Simulation summary

| crystal | symmetry | method | result |
|---|---|---|---|
| tetragonal Zn-Al compound Zn3Al5 | P4/mmm | r2SCAN meta-GGA | states at the Fermi level per eV per atom of its element (Zn 3d) 0.010; states at the Fermi level per eV per atom of its element (Al 3p) 0.26 |
| triclinic LiCrV(PO4)2(OH)2 | P1 | r2SCAN+U shifted to the HSE06 gap | refractive index at 589 nm (at 28° from a) 1.88; refractive index at 589 nm (at 9° from c) 1.92; refractive index at 589 nm (at 42° from b) 2.05 |
| rhombohedral Ni-Pt compound Ni4Pt3 | R3 | r2SCAN meta-GGA | magnetic moment 0.64 μB/atom |
| monoclinic Cu-Au-Ga compound Cu2Au7Ga2 | C2/m | r2SCAN meta-GGA | plasma frequency 5.98 eV; rms Fermi velocity 8.58 ×10⁵ m/s; resistivity times mean free path 12.4 ×10⁻¹⁶ Ω m²; lowest plasma frequency 5.68 eV; highest plasma frequency 6.21 eV; resistivity times mean free path along best axis 11.8 ×10⁻¹⁶ Ω m² |
| orthorhombic HfZr2IrAg2Al3 | Amm2 | r2SCAN meta-GGA | electrons per atom (filled shells, Ag 4d) 9.6; band centre from the Fermi level (filled shells, Ag 4d) -5.72 eV; electrons per atom (filled shells, Al 3p) 2.5; band centre from the Fermi level (filled shells, Al 3p) -3.10 eV |
| rhombohedral Sr-Zn compound Sr4Zn3 | R-3m | r2SCAN meta-GGA | colour CIELAB (L*) 79; colour CIELAB (a*) 0.00; colour CIELAB (b*) 1; colour CIELAB (C*) 1 |
| cubic lanthanum yttrium aluminum oxide La7YAl8O24 | Pm-3m | r2SCAN meta-GGA | distance to the next valence band 0.00 eV |
| tetragonal Sr-Au-In compound SrAu4In4 | P42/nmc | r2SCAN meta-GGA | width of hyperbolic range 0.00 eV; mean interband ε2 from 800 to 2500 nm 51 |
| AsO2 | P21/m | r2SCAN+rVV10 | electrons per atom (filled shells, As 4s) 1.0; band centre from the valence band top (filled shells, As 4s) -7.58 eV; electrons per atom (filled shells, As 4p) 1.4; band centre from the valence band top (filled shells, As 4p) -4.80 eV; electrons per atom (filled shells, O 2p) 4.9; band centre from the valence band top (filled shells, O 2p) -3.11 eV |
| cubic Sr-Ca-Ru compound Sr2Ca6Ru | Fm-3m | r2SCAN meta-GGA | nearest neighbours (Ca–Ru) 2.75 Å; nearest neighbours (Sr–Ca) 4.05 Å |
| monoclinic potassium lead fluoride K5Pb2F13 | C2/m | HSE06 hybrid DFT | theoretical band gap 4.95 eV |
| orthorhombic copper platinum oxide CuPtO2 | Pmna | r2SCAN meta-GGA | sizes of spin moments (with spin-orbit coupling, Cu) 0.58 μB |